Relaxed structures from a DFT study of interstitial Si at the threading edge (a-type) dislocation in SiC (P63mc)

They can include metastable forms and reference structures, such as a clean host or a free molecule. Learned potentials proposed many of the starting structures, and made any amorphous part.

The defect in the perfect supercell (C240Si241, charge -2), relaxed in r2SCAN:
481
Lattice="15.3883 -15.992 0 15.3883 15.992 0 0 0 10.0766" pbc="T T T"
Si 13.836 -13.302 0.039
Si 16.94 -13.301 0.04
Si 15.388 -10.651 0.019
Si 12.303 -10.646 0.011
Si 18.476 -10.645 0.013
Si 10.762 -7.988 0.005
Si 13.846 -7.988 0.008
Si 16.929 -7.989 0.007
Si 20.014 -7.987 0.004
Si 9.22 -5.327 0.001
Si 12.303 -5.327 0.003
Si 15.387 -5.328 0.004
Si 18.47 -5.328 0.003
Si 21.553 -5.328 -0.001
Si 4.598 -2.664 0.002
Si 7.678 -2.665 0
Si 10.761 -2.666 0.001
Si 13.845 -2.667 0.001
Si 16.927 -2.668 0.001
Si 20.01 -2.667 0
Si 3.096 0.014 0.011
Si 6.148 0 0.007
Si 9.225 -0.004 0.002
Si 12.305 -0.007 0
Si 15.386 -0.007 -0.001
Si 27.679 0.01 0.008
Si 4.625 2.674 0.007
Si 7.692 2.661 0.002
Si 10.768 2.655 -0.001
Si 23.085 2.66 0
Si 26.159 2.669 0.004
Si 6.161 5.334 0.003
Si 24.618 5.332 0.004
Si 7.702 7.995 -0.001
Si 23.075 7.995 0
C 13.848 13.279 1.826
C 16.917 13.264 1.809
C 13.845 -13.299 1.914
C 16.931 -13.294 1.915
C 12.305 -10.643 1.898
C 15.387 -10.639 1.908
C 18.474 -10.638 1.898
C 10.765 -7.986 1.892
C 13.846 -7.982 1.896
C 16.929 -7.982 1.896
C 20.012 -7.983 1.892
C 6.15 -5.338 1.886
C 9.226 -5.329 1.889
C 12.305 -5.325 1.892
C 15.387 -5.324 1.892
C 18.468 -5.324 1.891
C 21.549 -5.327 1.888
C 24.624 -5.339 1.883
C 4.606 -2.671 1.891
C 7.685 -2.668 1.889
C 10.765 -2.666 1.89
C 13.846 -2.666 1.89
C 16.927 -2.665 1.889
C 20.007 -2.666 1.888
C 23.086 -2.669 1.886
C 26.162 -2.675 1.883
C 3.097 0.011 1.873
C 6.147 -0.004 1.896
C 9.227 -0.006 1.891
C 12.307 -0.007 1.889
C 15.387 -0.007 1.888
C 18.467 -0.007 1.888
C 21.545 -0.006 1.888
C 24.621 -0.005 1.888
C 27.673 0.003 1.874
C 4.624 2.677 1.888
C 7.692 2.661 1.89
C 10.769 2.654 1.888
C 13.848 2.652 1.886
C 16.928 2.652 1.886
C 20.007 2.654 1.887
C 23.086 2.659 1.889
C 26.161 2.667 1.895
C 6.159 5.336 1.891
C 9.232 5.32 1.887
C 12.308 5.311 1.884
C 15.388 5.309 1.882
C 18.468 5.311 1.884
C 21.546 5.318 1.887
C 24.62 5.331 1.892
C 7.698 7.994 1.888
C 10.77 7.976 1.881
C 13.847 7.966 1.877
C 16.928 7.966 1.877
C 20.007 7.974 1.882
C 23.079 7.992 1.889
C 12.307 10.63 1.871
C 15.386 10.613 1.859
C 18.467 10.628 1.871
C 15.386 15.988 1.908
Si 1.579 -0.955 2.429
Si 29.202 -0.938 2.446
Si 13.846 -11.527 2.545
Si 16.935 -11.521 2.546
Si 9.23 -8.884 2.522
Si 12.304 -8.87 2.528
Si 15.388 -8.868 2.532
Si 18.473 -8.868 2.529
Si 21.547 -8.882 2.522
Si 7.686 -6.221 2.519
Si 10.763 -6.212 2.523
Si 13.845 -6.21 2.525
Si 16.928 -6.21 2.525
Si 20.011 -6.211 2.522
Si 23.087 -6.221 2.518
Si 6.139 -3.556 2.522
Si 9.22 -3.552 2.521
Si 12.303 -3.55 2.522
Si 15.386 -3.55 2.522
Si 18.468 -3.551 2.521
Si 21.55 -3.553 2.519
Si 24.628 -3.561 2.516
Si 7.678 -0.89 2.525
Si 10.762 -0.891 2.521
Si 13.845 -0.891 2.52
Si 16.927 -0.891 2.52
Si 20.008 -0.891 2.519
Si 23.089 -0.892 2.518
Si 26.166 -0.897 2.527
Si 3.078 1.786 2.52
Si 6.147 1.772 2.526
Si 9.225 1.77 2.521
Si 12.306 1.769 2.519
Si 15.387 1.768 2.518
Si 18.469 1.769 2.518
Si 21.55 1.77 2.519
Si 24.63 1.771 2.522
Si 27.711 1.775 2.526
Si 4.617 4.448 2.527
Si 7.69 4.436 2.522
Si 10.767 4.43 2.518
Si 13.847 4.428 2.515
Si 16.928 4.428 2.515
Si 20.008 4.43 2.517
Si 23.087 4.435 2.521
Si 26.163 4.445 2.526
Si 9.231 7.096 2.517
Si 12.308 7.088 2.513
Si 15.388 7.087 2.511
Si 18.468 7.089 2.513
Si 21.545 7.095 2.517
Si 13.848 9.745 2.504
Si 16.928 9.746 2.505
Si 10.772 9.753 2.511
Si 20.003 9.753 2.512
Si 12.314 12.41 2.502
Si 15.386 12.397 2.47
Si 18.457 12.412 2.506
Si 15.391 -14.193 2.551
Si 4.593 -0.89 2.557
C 1.758 -1.19 4.201
C 29.024 -1.109 4.255
C 15.375 -13.869 4.395
C 13.816 -11.459 4.435
C 16.964 -11.436 4.431
C 9.233 -8.884 4.417
C 21.546 -8.876 4.416
C 12.295 -8.845 4.421
C 15.386 -8.845 4.425
C 18.483 -8.835 4.421
C 7.695 -6.225 4.414
C 10.764 -6.204 4.417
C 13.845 -6.199 4.419
C 16.928 -6.199 4.419
C 20.011 -6.2 4.416
C 23.08 -6.223 4.412
C 6.154 -3.562 4.414
C 9.227 -3.551 4.415
C 24.613 -3.566 4.409
C 12.306 -3.547 4.416
C 15.386 -3.545 4.416
C 18.467 -3.546 4.415
C 21.545 -3.55 4.413
C 4.578 -0.875 4.441
C 7.684 -0.89 4.418
C 10.766 -0.89 4.415
C 13.846 -0.889 4.415
C 16.927 -0.889 4.414
C 20.006 -0.89 4.414
C 23.081 -0.892 4.412
C 26.151 -0.898 4.421
C 3.096 1.833 4.393
C 6.156 1.775 4.419
C 9.229 1.77 4.415
C 12.308 1.768 4.413
C 15.388 1.768 4.412
C 18.469 1.768 4.413
C 21.549 1.77 4.414
C 24.629 1.771 4.417
C 27.719 1.777 4.422
C 7.691 4.435 4.416
C 10.767 4.427 4.412
C 13.847 4.424 4.41
C 16.929 4.424 4.41
C 20.01 4.426 4.412
C 23.088 4.432 4.415
C 26.162 4.448 4.421
C 4.623 4.464 4.422
C 9.224 7.087 4.411
C 12.303 7.078 4.407
C 15.387 7.078 4.405
C 18.473 7.078 4.407
C 21.554 7.083 4.412
C 10.749 9.726 4.404
C 13.836 9.722 4.399
C 16.936 9.723 4.4
C 20.028 9.719 4.405
C 12.257 12.333 4.393
C 15.381 12.335 4.36
C 18.522 12.319 4.396
Si 15.369 14.93 4.852
Si 10.761 -7.977 5.043
Si 13.844 -7.974 5.045
Si 16.931 -7.974 5.045
Si 20.017 -7.972 5.043
Si 6.15 -5.339 5.034
Si 9.223 -5.324 5.039
Si 12.303 -5.321 5.041
Si 15.386 -5.32 5.042
Si 18.47 -5.321 5.04
Si 21.55 -5.324 5.038
Si 24.622 -5.343 5.032
Si 4.598 -2.663 5.029
Si 7.681 -2.666 5.037
Si 10.762 -2.664 5.039
Si 13.845 -2.663 5.04
Si 16.927 -2.663 5.039
Si 20.008 -2.664 5.038
Si 23.087 -2.669 5.035
Si 26.162 -2.687 5.029
Si 6.118 -0.011 5.04
Si 9.218 -0.006 5.039
Si 12.303 -0.005 5.038
Si 15.386 -0.005 5.038
Si 18.468 -0.005 5.037
Si 21.549 -0.006 5.037
Si 24.627 -0.01 5.038
Si 27.727 -0.023 5.029
Si 4.62 2.673 5.038
Si 7.686 2.656 5.04
Si 10.765 2.654 5.037
Si 13.846 2.653 5.036
Si 16.928 2.654 5.036
Si 20.011 2.654 5.037
Si 23.093 2.656 5.039
Si 26.173 2.661 5.042
Si 6.157 5.336 5.042
Si 9.226 5.316 5.037
Si 12.306 5.311 5.034
Si 15.387 5.311 5.032
Si 18.47 5.311 5.034
Si 21.551 5.314 5.037
Si 24.623 5.329 5.041
Si 7.696 7.993 5.037
Si 10.761 7.966 5.033
Si 13.844 7.963 5.029
Si 16.931 7.964 5.029
Si 20.016 7.964 5.033
Si 23.081 7.991 5.037
Si 12.288 10.597 5.027
Si 15.385 10.601 5.015
Si 18.492 10.592 5.029
Si 13.791 13.191 5.036
Si 16.985 13.176 5.023
Si 13.815 -13.227 5.058
Si 16.997 -13.207 5.057
Si 12.292 -10.614 5.051
Si 15.39 -10.621 5.053
Si 18.493 -10.604 5.051
Si 2.888 0.062 5.086
Si 15.838 -15.198 5.553
C 12.296 -10.629 6.94
C 15.385 -10.625 6.942
C 18.488 -10.618 6.938
C 10.762 -7.982 6.932
C 13.844 -7.976 6.935
C 16.931 -7.977 6.935
C 20.017 -7.976 6.932
C 6.151 -5.341 6.923
C 9.225 -5.327 6.928
C 12.304 -5.323 6.93
C 15.387 -5.322 6.931
C 18.469 -5.322 6.93
C 21.55 -5.325 6.927
C 24.624 -5.339 6.922
C 4.619 -2.677 6.921
C 7.689 -2.667 6.928
C 10.766 -2.665 6.928
C 13.846 -2.665 6.928
C 16.927 -2.664 6.928
C 20.007 -2.665 6.927
C 23.084 -2.667 6.924
C 26.155 -2.674 6.918
C 6.158 0 6.928
C 9.23 -0.004 6.928
C 12.308 -0.006 6.927
C 15.387 -0.006 6.926
C 18.467 -0.006 6.926
C 21.546 -0.005 6.926
C 24.622 -0.003 6.925
C 27.716 0.004 6.927
C 4.618 2.678 6.933
C 7.694 2.662 6.929
C 10.769 2.655 6.926
C 13.848 2.652 6.925
C 16.928 2.652 6.924
C 20.008 2.654 6.925
C 23.085 2.66 6.927
C 26.161 2.674 6.931
C 6.162 5.338 6.931
C 9.233 5.32 6.926
C 12.309 5.312 6.923
C 15.388 5.309 6.921
C 18.468 5.312 6.923
C 21.546 5.317 6.926
C 24.618 5.333 6.93
C 7.699 7.995 6.926
C 10.768 7.973 6.922
C 13.848 7.967 6.917
C 16.928 7.967 6.917
C 20.008 7.972 6.922
C 23.079 7.992 6.927
C 12.303 10.623 6.914
C 15.386 10.631 6.904
C 18.472 10.621 6.915
C 13.795 13.273 6.92
C 16.977 13.279 6.914
C 13.832 -13.27 6.955
C 16.95 -13.229 6.979
C 3.087 -0.003 6.98
C 15.37 -15.808 7.261
Si 15.384 14.259 7.335
Si 26.171 -4.451 7.548
Si 4.605 -4.449 7.548
Si 26.168 0.887 7.549
Si 12.31 8.86 7.548
Si 15.388 8.863 7.543
Si 18.466 8.861 7.55
Si 13.843 11.523 7.546
Si 16.932 11.526 7.541
Si 12.3 -12.405 7.575
Si 15.393 -12.398 7.591
Si 18.484 -12.391 7.584
Si 10.762 -9.758 7.567
Si 13.845 -9.753 7.568
Si 16.933 -9.757 7.568
Si 20.019 -9.752 7.565
Si 9.223 -7.102 7.56
Si 12.303 -7.098 7.563
Si 15.388 -7.098 7.564
Si 18.472 -7.098 7.562
Si 21.554 -7.1 7.56
Si 7.682 -4.442 7.556
Si 10.762 -4.44 7.56
Si 13.845 -4.44 7.561
Si 16.928 -4.44 7.56
Si 20.011 -4.44 7.559
Si 23.092 -4.443 7.555
Si 3.082 -1.782 7.56
Si 6.141 -1.778 7.555
Si 9.222 -1.779 7.559
Si 12.304 -1.78 7.559
Si 15.386 -1.781 7.559
Si 18.468 -1.781 7.558
Si 21.55 -1.78 7.557
Si 24.629 -1.782 7.552
Si 27.702 -1.786 7.552
Si 4.618 0.884 7.561
Si 7.686 0.883 7.558
Si 10.765 0.88 7.558
Si 13.846 0.879 7.557
Si 16.928 0.879 7.557
Si 20.009 0.88 7.557
Si 23.089 0.883 7.558
Si 9.228 3.545 7.558
Si 12.307 3.54 7.556
Si 15.388 3.539 7.554
Si 18.468 3.54 7.555
Si 21.548 3.544 7.557
Si 6.155 3.556 7.559
Si 24.624 3.553 7.56
Si 7.698 6.217 7.559
Si 10.77 6.203 7.555
Si 13.849 6.2 7.551
Si 16.927 6.2 7.552
Si 20.006 6.203 7.555
Si 23.08 6.216 7.558
Si 9.239 8.878 7.554
Si 21.538 8.878 7.554
Si 1.596 0.959 7.653
Si 29.196 0.956 7.652
C 4.608 -4.45 9.447
C 23.09 -4.443 9.45
C 26.167 -4.45 9.444
C 24.625 -1.78 9.448
C 27.697 -1.772 9.444
C 26.146 0.896 9.443
C 12.31 3.538 9.45
C 15.388 3.536 9.449
C 18.467 3.538 9.45
C 10.773 6.204 9.449
C 13.849 6.195 9.445
C 16.927 6.195 9.445
C 20.004 6.202 9.449
C 9.239 8.879 9.449
C 12.311 8.862 9.442
C 15.387 8.852 9.435
C 18.465 8.86 9.443
C 21.537 8.877 9.45
C 13.852 11.52 9.43
C 16.922 11.515 9.422
C 15.386 14.222 9.383
C 12.297 -12.413 9.468
C 15.384 -12.421 9.483
C 18.485 -12.41 9.475
C 10.761 -9.76 9.46
C 13.845 -9.759 9.464
C 16.93 -9.76 9.464
C 20.017 -9.756 9.459
C 9.223 -7.103 9.454
C 12.304 -7.101 9.458
C 15.387 -7.1 9.459
C 18.471 -7.1 9.457
C 21.553 -7.102 9.454
C 7.684 -4.444 9.452
C 10.764 -4.442 9.454
C 13.846 -4.441 9.456
C 16.928 -4.441 9.455
C 20.01 -4.442 9.453
C 3.073 -1.775 9.451
C 6.146 -1.778 9.453
C 9.226 -1.78 9.454
C 12.306 -1.782 9.454
C 15.387 -1.782 9.453
C 18.467 -1.782 9.453
C 21.547 -1.781 9.451
C 1.581 0.933 9.534
C 4.633 0.904 9.453
C 7.694 0.886 9.455
C 10.769 0.88 9.453
C 13.848 0.877 9.452
C 16.927 0.877 9.451
C 20.005 0.879 9.451
C 23.08 0.884 9.452
C 29.188 0.931 9.527
C 9.234 3.546 9.453
C 21.544 3.544 9.452
C 6.165 3.563 9.453
C 24.617 3.557 9.455
C 7.701 6.22 9.453
C 23.077 6.217 9.453
Si 13.875 13.32 10.02
Si 16.899 13.313 10.014
Si 15.389 -15.982 10.053
Si 6.142 -5.333 10.073
Si 24.632 -5.334 10.071
Si 23.092 -2.667 10.074
Si 26.174 -2.667 10.07
Si 18.468 -0.007 10.075
Si 21.547 -0.005 10.075
Si 24.624 -0.002 10.074
Si 13.847 2.653 10.074
Si 16.927 2.653 10.074
Si 20.007 2.655 10.075
Si 9.234 5.322 10.075
Si 12.31 5.315 10.072
Si 15.388 5.313 10.07
Si 18.466 5.315 10.072
Si 21.543 5.321 10.075
Si 10.775 7.983 10.07
Si 13.85 7.975 10.065
Si 16.926 7.975 10.065
Si 20.001 7.982 10.071
Si 12.319 10.646 10.062
Si 15.389 10.635 10.052
Si 18.457 10.646 10.062

The defect in the perfect supercell (C240Si241, charge -2), relaxed in r2SCAN:
481
Lattice="15.3883 -15.992 0 15.3883 15.992 0 0 0 10.0766" pbc="T T T"
Si 13.844 -13.316 0.017
Si 12.309 -10.653 0.008
Si 15.381 -10.616 0.047
Si 18.472 -10.623 0.041
Si 10.769 -7.99 0.004
Si 13.842 -7.975 0.015
Si 16.928 -7.977 0.017
Si 20.011 -7.977 0.016
Si 23.084 -7.991 0.005
Si 12.304 -5.319 0.004
Si 15.387 -5.319 0.008
Si 18.469 -5.319 0.009
Si 21.55 -5.32 0.006
Si 24.626 -5.329 -0.001
Si 13.847 -2.659 0.001
Si 16.928 -2.659 0.003
Si 20.01 -2.659 0.003
Si 23.092 -2.659 0
Si 3.072 0.025 0.007
Si 15.388 0.002 0
Si 18.469 0.002 0
Si 21.549 0.003 0
Si 4.616 2.679 0.006
Si 20.008 2.663 -0.001
Si 23.088 2.665 0
Si 6.154 5.339 0.01
Si 9.229 5.329 0.002
Si 24.624 5.33 0.002
Si 10.77 7.991 -0.001
Si 30.758 0.015 0.065
Si 16.944 -13.218 0.18
C 16.928 13.298 1.848
C 13.844 -13.316 1.899
C 12.311 -10.652 1.898
C 15.392 -10.629 1.932
C 18.464 -10.635 1.929
C 7.697 -8.001 1.886
C 10.772 -7.99 1.893
C 13.847 -7.976 1.903
C 16.928 -7.975 1.906
C 20.006 -7.979 1.904
C 23.081 -7.993 1.894
C 6.159 -5.343 1.878
C 9.233 -5.33 1.885
C 12.309 -5.319 1.892
C 15.388 -5.316 1.896
C 18.468 -5.317 1.897
C 21.546 -5.321 1.894
C 24.62 -5.332 1.888
C 4.621 -2.686 1.857
C 7.695 -2.667 1.877
C 10.77 -2.66 1.885
C 13.849 -2.657 1.89
C 16.928 -2.656 1.892
C 20.007 -2.658 1.892
C 23.084 -2.662 1.889
C 26.159 -2.669 1.884
C 3.095 -0.01 1.894
C 6.164 0.003 1.863
C 9.234 0.002 1.881
C 12.31 0.003 1.886
C 15.388 0.004 1.889
C 18.467 0.003 1.889
C 21.544 0.002 1.889
C 24.619 0.001 1.887
C 27.679 -0.002 1.875
C 4.622 2.673 1.888
C 7.693 2.666 1.888
C 10.77 2.665 1.887
C 13.848 2.664 1.887
C 16.927 2.664 1.887
C 20.006 2.664 1.888
C 23.084 2.665 1.889
C 26.161 2.667 1.89
C 6.153 5.337 1.899
C 9.229 5.329 1.891
C 12.308 5.325 1.887
C 15.387 5.324 1.885
C 18.467 5.324 1.885
C 21.546 5.326 1.887
C 24.624 5.33 1.891
C 10.768 7.989 1.888
C 13.847 7.985 1.883
C 16.927 7.984 1.882
C 20.008 7.985 1.882
C 12.306 10.647 1.882
C 15.387 10.645 1.877
C 18.468 10.644 1.874
C 13.844 13.302 1.86
C 15.367 15.97 1.933
C 16.929 -13.264 2.015
Si 13.856 -11.54 2.54
Si 9.238 -8.887 2.521
Si 12.314 -8.879 2.529
Si 15.388 -8.863 2.549
Si 18.466 -8.867 2.549
Si 21.54 -8.88 2.53
Si 7.697 -6.225 2.514
Si 10.772 -6.215 2.521
Si 13.848 -6.206 2.529
Si 16.928 -6.206 2.532
Si 20.007 -6.207 2.53
Si 23.082 -6.216 2.523
Si 6.156 -3.563 2.504
Si 9.231 -3.553 2.514
Si 24.625 -3.553 2.519
Si 12.308 -3.546 2.52
Si 15.388 -3.544 2.524
Si 18.468 -3.544 2.525
Si 21.548 -3.547 2.523
Si 1.545 -0.919 2.488
Si 4.637 -0.908 2.486
Si 7.692 -0.888 2.507
Si 10.769 -0.885 2.516
Si 13.848 -0.883 2.519
Si 16.928 -0.883 2.521
Si 20.009 -0.883 2.521
Si 23.088 -0.885 2.521
Si 26.161 -0.889 2.524
Si 29.2 -0.915 2.498
Si 3.087 1.785 2.545
Si 6.148 1.776 2.52
Si 9.227 1.778 2.517
Si 12.307 1.778 2.518
Si 15.388 1.778 2.519
Si 18.468 1.778 2.519
Si 21.549 1.778 2.52
Si 24.628 1.776 2.521
Si 27.703 1.772 2.526
Si 4.609 4.448 2.54
Si 7.687 4.442 2.525
Si 10.766 4.44 2.519
Si 13.847 4.44 2.517
Si 16.928 4.44 2.517
Si 20.008 4.44 2.518
Si 23.089 4.44 2.52
Si 26.168 4.441 2.526
Si 9.228 7.105 2.522
Si 12.307 7.102 2.517
Si 15.387 7.102 2.515
Si 18.467 7.101 2.514
Si 21.548 7.102 2.516
Si 10.769 9.767 2.517
Si 13.847 9.765 2.512
Si 16.927 9.764 2.51
Si 20.007 9.763 2.509
Si 12.309 12.428 2.511
Si 15.386 12.429 2.501
Si 18.466 12.427 2.497
Si 15.378 -14.207 2.557
Si 16.925 -11.512 2.63
C 1.557 -0.963 4.343
C 4.679 -0.94 4.345
C 29.167 -0.946 4.343
C 15.341 -14.24 4.421
C 13.854 -11.534 4.426
C 9.24 -8.887 4.415
C 12.313 -8.874 4.423
C 15.388 -8.859 4.436
C 18.466 -8.867 4.439
C 21.54 -8.878 4.425
C 7.704 -6.231 4.408
C 10.775 -6.214 4.415
C 13.849 -6.201 4.422
C 16.928 -6.2 4.426
C 20.006 -6.205 4.423
C 23.079 -6.218 4.418
C 6.172 -3.579 4.397
C 9.239 -3.556 4.408
C 24.617 -3.558 4.413
C 12.312 -3.544 4.414
C 15.389 -3.541 4.418
C 18.467 -3.541 4.419
C 21.544 -3.546 4.417
C 7.708 -0.894 4.402
C 10.776 -0.885 4.41
C 13.851 -0.882 4.414
C 16.928 -0.881 4.416
C 20.006 -0.882 4.416
C 23.081 -0.886 4.415
C 26.151 -0.893 4.417
C 3.131 1.761 4.405
C 6.159 1.772 4.417
C 9.233 1.777 4.412
C 12.31 1.778 4.412
C 15.388 1.779 4.413
C 18.467 1.779 4.414
C 21.545 1.778 4.414
C 24.621 1.776 4.415
C 27.692 1.77 4.417
C 4.613 4.448 4.434
C 7.688 4.441 4.419
C 10.767 4.44 4.414
C 13.847 4.439 4.412
C 16.927 4.439 4.412
C 20.007 4.439 4.412
C 23.087 4.44 4.415
C 26.166 4.443 4.42
C 9.226 7.102 4.416
C 12.305 7.099 4.412
C 15.387 7.098 4.409
C 18.468 7.098 4.409
C 21.55 7.099 4.411
C 10.762 9.758 4.411
C 13.843 9.756 4.406
C 16.928 9.757 4.404
C 20.013 9.755 4.403
C 12.296 12.41 4.404
C 15.38 12.414 4.398
C 18.478 12.41 4.393
C 16.925 -11.563 4.497
Si 3.132 -0.045 4.937
Si 15.341 15.912 4.92
Si 13.842 -13.32 5.05
Si 7.702 -8.005 5.036
Si 10.776 -7.993 5.043
Si 23.077 -7.995 5.044
Si 6.165 -5.347 5.028
Si 9.236 -5.332 5.035
Si 12.31 -5.321 5.042
Si 15.389 -5.318 5.046
Si 18.467 -5.319 5.047
Si 21.545 -5.322 5.044
Si 24.619 -5.332 5.039
Si 4.632 -2.691 5.017
Si 7.697 -2.671 5.026
Si 10.771 -2.661 5.035
Si 13.849 -2.658 5.039
Si 16.928 -2.657 5.042
Si 20.008 -2.658 5.041
Si 23.087 -2.662 5.039
Si 26.162 -2.668 5.037
Si 6.16 -0.013 5.024
Si 9.233 -0.001 5.032
Si 12.31 0.003 5.036
Si 15.389 0.004 5.038
Si 18.469 0.003 5.039
Si 21.549 0.002 5.039
Si 24.628 -0.002 5.042
Si 7.687 2.661 5.038
Si 10.767 2.664 5.036
Si 13.847 2.665 5.036
Si 16.928 2.665 5.037
Si 20.009 2.664 5.037
Si 23.09 2.662 5.039
Si 26.169 2.66 5.044
Si 9.224 5.327 5.04
Si 12.305 5.326 5.036
Si 15.387 5.326 5.035
Si 18.468 5.325 5.035
Si 21.55 5.325 5.037
Si 24.631 5.326 5.041
Si 10.764 7.987 5.037
Si 13.845 7.986 5.034
Si 16.927 7.987 5.031
Si 20.01 7.985 5.032
Si 12.301 10.645 5.033
Si 15.383 10.647 5.028
Si 18.473 10.644 5.025
Si 13.834 13.305 5.032
Si 16.93 13.293 5.013
Si 12.32 -10.656 5.052
Si 15.397 -10.651 5.073
Si 18.452 -10.66 5.078
Si 13.85 -7.98 5.053
Si 16.927 -7.981 5.058
Si 20.002 -7.985 5.053
Si 27.706 -0.008 5.056
Si 4.611 2.664 5.051
Si 6.144 5.333 5.05
Si 16.927 -13.505 5.186
Si 1.578 0.377 6.661
C 15.222 15.669 6.711
C 3.292 -0.223 6.795
C 13.824 -13.26 6.912
C 12.298 -10.632 6.941
C 10.767 -7.983 6.931
C 16.93 -7.959 6.946
C 20.021 -7.955 6.941
C 23.083 -7.992 6.933
C 13.83 -7.944 6.94
C 6.173 -5.366 6.916
C 9.234 -5.33 6.924
C 12.303 -5.308 6.93
C 15.387 -5.309 6.934
C 18.47 -5.31 6.935
C 21.551 -5.313 6.932
C 24.62 -5.333 6.927
C 4.657 -2.747 6.908
C 7.7 -2.673 6.915
C 10.77 -2.658 6.923
C 13.849 -2.655 6.928
C 16.928 -2.654 6.93
C 20.009 -2.655 6.93
C 23.087 -2.659 6.928
C 26.162 -2.671 6.924
C 6.17 -0.007 6.914
C 9.237 0.001 6.921
C 12.311 0.003 6.925
C 15.389 0.004 6.927
C 18.468 0.004 6.928
C 21.548 0.003 6.928
C 24.63 0.003 6.928
C 27.742 0.012 6.936
C 4.591 2.672 6.946
C 7.688 2.666 6.926
C 10.768 2.664 6.925
C 13.847 2.663 6.925
C 16.927 2.663 6.925
C 20.006 2.663 6.926
C 23.082 2.664 6.927
C 26.153 2.667 6.93
C 6.156 5.34 6.939
C 9.229 5.326 6.928
C 12.307 5.322 6.925
C 15.387 5.32 6.923
C 18.467 5.321 6.923
C 21.546 5.323 6.925
C 24.622 5.329 6.93
C 10.763 7.979 6.926
C 13.844 7.976 6.922
C 16.927 7.975 6.92
C 20.011 7.976 6.921
C 23.089 7.983 6.924
C 12.29 10.618 6.92
C 15.382 10.624 6.915
C 18.476 10.621 6.912
C 13.805 13.228 6.922
C 16.943 13.256 6.908
C 16.922 -12.951 7.013
C 18.507 -10.571 6.959
C 15.34 -10.54 6.95
Si 4.634 -4.49 7.541
Si 7.694 -4.448 7.549
Si 3.122 -1.869 7.534
Si 6.153 -1.79 7.539
Si 27.715 -1.767 7.545
Si 4.6 0.864 7.535
Si 7.691 0.885 7.546
Si 26.2 0.882 7.549
Si 15.386 8.863 7.549
Si 18.47 8.861 7.548
Si 13.826 11.496 7.548
Si 16.932 11.504 7.539
Si 15.354 14.095 7.521
Si 12.302 -12.426 7.552
Si 15.325 -12.299 7.592
Si 18.482 -12.328 7.614
Si 10.768 -9.763 7.564
Si 13.821 -9.713 7.574
Si 16.924 -9.741 7.578
Si 20.023 -9.725 7.575
Si 9.231 -7.106 7.557
Si 12.299 -7.081 7.565
Si 15.384 -7.086 7.569
Si 18.47 -7.087 7.57
Si 21.552 -7.086 7.566
Si 10.766 -4.432 7.556
Si 13.846 -4.43 7.562
Si 16.929 -4.43 7.564
Si 20.01 -4.431 7.563
Si 23.09 -4.433 7.559
Si 26.163 -4.446 7.553
Si 9.229 -1.775 7.55
Si 12.307 -1.772 7.556
Si 15.388 -1.771 7.559
Si 18.47 -1.771 7.56
Si 21.551 -1.772 7.559
Si 24.634 -1.773 7.553
Si 10.768 0.888 7.554
Si 13.848 0.889 7.556
Si 16.929 0.889 7.558
Si 20.011 0.888 7.558
Si 23.096 0.888 7.558
Si 29.452 0.951 7.59
Si 12.305 3.549 7.556
Si 15.387 3.548 7.556
Si 18.468 3.548 7.556
Si 21.549 3.548 7.557
Si 24.627 3.548 7.56
Si 6.142 3.553 7.563
Si 9.223 3.551 7.557
Si 7.692 6.22 7.564
Si 10.765 6.209 7.558
Si 13.846 6.207 7.554
Si 16.927 6.207 7.553
Si 20.009 6.207 7.554
Si 23.088 6.21 7.557
Si 9.233 8.883 7.559
Si 12.3 8.861 7.554
Si 21.552 8.864 7.552
Si 16.362 -14.362 8.149
C 4.615 -4.458 9.436
C 7.69 -4.444 9.444
C 26.163 -4.447 9.45
C 3.072 -1.77 9.429
C 6.152 -1.778 9.436
C 9.229 -1.774 9.445
C 27.7 -1.781 9.444
C 4.606 0.9 9.435
C 7.692 0.892 9.441
C 10.77 0.889 9.449
C 26.156 0.895 9.446
C 13.848 6.208 9.449
C 16.927 6.207 9.448
C 20.006 6.209 9.449
C 12.309 8.871 9.449
C 15.387 8.867 9.445
C 18.467 8.867 9.443
C 21.544 8.875 9.447
C 13.849 11.53 9.441
C 16.927 11.528 9.432
C 15.393 14.223 9.431
C 12.302 -12.423 9.453
C 15.374 -12.376 9.515
C 18.482 -12.386 9.514
C 10.766 -9.762 9.459
C 13.836 -9.739 9.473
C 16.928 -9.745 9.479
C 20.016 -9.743 9.474
C 9.229 -7.104 9.452
C 12.301 -7.089 9.46
C 15.385 -7.089 9.465
C 18.47 -7.089 9.466
C 21.551 -7.092 9.462
C 10.766 -4.434 9.451
C 13.846 -4.431 9.457
C 16.928 -4.431 9.459
C 20.009 -4.432 9.458
C 23.088 -4.436 9.455
C 12.308 -1.772 9.451
C 15.388 -1.772 9.454
C 18.468 -1.772 9.455
C 21.548 -1.773 9.454
C 24.626 -1.775 9.45
C 13.848 0.888 9.451
C 16.927 0.888 9.452
C 20.006 0.888 9.453
C 23.083 0.889 9.453
C 29.225 0.888 9.49
C 12.309 3.549 9.451
C 15.388 3.548 9.45
C 18.466 3.548 9.451
C 6.159 3.564 9.456
C 9.232 3.554 9.452
C 21.544 3.55 9.452
C 24.619 3.556 9.454
C 7.697 6.225 9.459
C 10.77 6.213 9.453
C 23.082 6.216 9.452
C 9.235 8.884 9.454
C 1.532 1.001 9.761
Si 16.924 13.32 10.043
Si 6.152 -5.337 10.067
Si 9.228 -5.328 10.073
Si 4.608 -2.669 10.053
Si 7.686 -2.664 10.065
Si 10.765 -2.659 10.073
Si 26.17 -2.664 10.07
Si 6.144 0.006 10.054
Si 9.225 0.003 10.069
Si 12.306 0.003 10.074
Si 24.63 0.004 10.072
Si 27.692 0.003 10.069
Si 7.688 2.667 10.075
Si 10.767 2.665 10.074
Si 13.847 2.663 10.075
Si 16.928 2.663 10.075
Si 26.166 2.667 10.075
Si 12.308 5.326 10.075
Si 15.387 5.324 10.073
Si 18.467 5.324 10.073
Si 21.547 5.326 10.075
Si 13.848 7.987 10.071
Si 16.927 7.986 10.069
Si 20.006 7.987 10.07
Si 23.083 7.992 10.074
Si 15.388 10.649 10.064
Si 18.464 10.649 10.062
Si 12.312 10.653 10.071
Si 13.853 13.323 10.054
